First-principles data

Crystal  Symmetry  Method  Result
hexagonal LaCo2Al  P63/mmc  r2SCAN  plasma energy ħω_p 3.85 eV; r.m.s. Fermi speed 4.39 ×10⁵ m/s; bulk resistivity × electron mean free path 16.4 ×10⁻¹⁶ Ω m²; minimum plasma energy ħω_p 3.18 eV; Drude plasma energy (maximum over directions) 4.14 eV; resistivity × MFP along the best axis 14.9 ×10⁻¹⁶ Ω m²
trigonal La14Ru3Pt6  P3m1  r2SCAN  plasma energy ħω_p 1.55 eV; r.m.s. Fermi speed 1.74 ×10⁵ m/s; bulk resistivity × electron mean free path 38.4 ×10⁻¹⁶ Ω m²; minimum plasma energy ħω_p 1.49 eV; Drude plasma energy (maximum over directions) 1.65 eV; resistivity × MFP along the best axis 34.3 ×10⁻¹⁶ Ω m²
hexagonal Sc4Pt5  P63/mcm  r2SCAN  plasma energy ħω_p 3.30 eV; r.m.s. Fermi speed 3.99 ×10⁵ m/s; bulk resistivity × electron mean free path 19.4 ×10⁻¹⁶ Ω m²; minimum plasma energy ħω_p 3.19 eV; Drude plasma energy (maximum over directions) 3.50 eV; resistivity × MFP along the best axis 18.5 ×10⁻¹⁶ Ω m²
orthorhombic Sc4AsS3  Cmmm  r2SCAN  plasma energy ħω_p 5.01 eV; r.m.s. Fermi speed 6.14 ×10⁵ m/s; bulk resistivity × electron mean free path 12.8 ×10⁻¹⁶ Ω m²; minimum plasma energy ħω_p 4.93 eV; Drude plasma energy (maximum over directions) 5.07 eV; resistivity × MFP along the best axis 12.5 ×10⁻¹⁶ Ω m²
Yb3Ag2  P4/mbm  r2SCAN  plasma energy ħω_p 2.45 eV; r.m.s. Fermi speed 2.46 ×10⁵ m/s; bulk resistivity × electron mean free path 22.8 ×10⁻¹⁶ Ω m²; minimum plasma energy ħω_p 2.32 eV; Drude plasma energy (maximum over directions) 2.69 eV; resistivity × MFP along the best axis 19.1 ×10⁻¹⁶ Ω m²
LaMg2GeN  Cmcm  r2SCAN  plasma energy ħω_p 1.49 eV; r.m.s. Fermi speed 4.26 ×10⁵ m/s; bulk resistivity × electron mean free path 99.4 ×10⁻¹⁶ Ω m²; minimum plasma energy ħω_p 0.41 eV; Drude plasma energy (maximum over directions) 2.06 eV; resistivity × MFP along the best axis 55.6 ×10⁻¹⁶ Ω m²
rhombohedral Ti2SbSe2  R-3m  r²SCAN+rVV10  plasma energy ħω_p 2.10 eV; r.m.s. Fermi speed 2.14 ×10⁵ m/s; bulk resistivity × electron mean free path 28.6 ×10⁻¹⁶ Ω m²; minimum plasma energy ħω_p 0.14 eV; Drude plasma energy (maximum over directions) 2.57 eV; resistivity × MFP along the best axis 19.1 ×10⁻¹⁶ Ω m²
triclinic Ni3ZnSi2  P1  r2SCAN  plasma energy ħω_p 3.38 eV; r.m.s. Fermi speed 3.87 ×10⁵ m/s; bulk resistivity × electron mean free path 18.2 ×10⁻¹⁶ Ω m²; minimum plasma energy ħω_p 3.15 eV; Drude plasma energy (maximum over directions) 3.54 eV; resistivity × MFP along the best axis 16.2 ×10⁻¹⁶ Ω m²
cubic Mn  Im-3m  r2SCAN  plasma energy ħω_p 5.90 eV; r.m.s. Fermi speed 5.30 ×10⁵ m/s; bulk resistivity × electron mean free path 7.70 ×10⁻¹⁶ Ω m²
Zr2TiNi3PdAs4  Pm  r2SCAN  plasma energy ħω_p 0.90 eV; r.m.s. Fermi speed 2.09 ×10⁵ m/s; bulk resistivity × electron mean free path 135 ×10⁻¹⁶ Ω m²; minimum plasma energy ħω_p 0.65 eV; Drude plasma energy (maximum over directions) 1.12 eV; resistivity × MFP along the best axis 89.4 ×10⁻¹⁶ Ω m²
Sr2YHfAs4  P2/m  r²SCAN+rVV10  plasma energy ħω_p 2.79 eV; r.m.s. Fermi speed 4.79 ×10⁵ m/s; bulk resistivity × electron mean free path 32.0 ×10⁻¹⁶ Ω m²; minimum plasma energy ħω_p 2.20 eV; Drude plasma energy (maximum over directions) 3.06 eV; resistivity × MFP along the best axis 26.7 ×10⁻¹⁶ Ω m²
orthorhombic Ni5GaAs2  Immm  r2SCAN  plasma energy ħω_p 4.11 eV; r.m.s. Fermi speed 3.43 ×10⁵ m/s; bulk resistivity × electron mean free path 11.2 ×10⁻¹⁶ Ω m²; minimum plasma energy ħω_p 3.29 eV; Drude plasma energy (maximum over directions) 4.98 eV; resistivity × MFP along the best axis 8.10 ×10⁻¹⁶ Ω m²
MnCoP2  Pmc21  r2SCAN  plasma energy ħω_p 1.49 eV; r.m.s. Fermi speed 1.67 ×10⁵ m/s; bulk resistivity × electron mean free path 40.9 ×10⁻¹⁶ Ω m²; minimum plasma energy ħω_p 1.22 eV; Drude plasma energy (maximum over directions) 1.67 eV; resistivity × MFP along the best axis 32.7 ×10⁻¹⁶ Ω m²
tetragonal SrCa2YbSb2O  I4mm  r²SCAN+rVV10  plasma energy ħω_p 0.51 eV; r.m.s. Fermi speed 2.00 ×10⁵ m/s; bulk resistivity × electron mean free path 720 ×10⁻¹⁶ Ω m²; minimum plasma energy ħω_p 0.23 eV; Drude plasma energy (maximum over directions) 0.60 eV; resistivity × MFP along the best axis 531 ×10⁻¹⁶ Ω m²
orthorhombic Sc5ZrRu6  Immm  r2SCAN  plasma energy ħω_p 5.96 eV; r.m.s. Fermi speed 6.08 ×10⁵ m/s; bulk resistivity × electron mean free path 9.20 ×10⁻¹⁶ Ω m²; minimum plasma energy ħω_p 5.56 eV; Drude plasma energy (maximum over directions) 6.60 eV; resistivity × MFP along the best axis 7.75 ×10⁻¹⁶ Ω m²
trigonal SrCaCu2Zn2  P-3m1  r2SCAN  plasma energy ħω_p 5.64 eV; r.m.s. Fermi speed 7.24 ×10⁵ m/s; bulk resistivity × electron mean free path 12.2 ×10⁻¹⁶ Ω m²; minimum plasma energy ħω_p 3.68 eV; Drude plasma energy (maximum over directions) 6.40 eV; resistivity × MFP along the best axis 9.61 ×10⁻¹⁶ Ω m²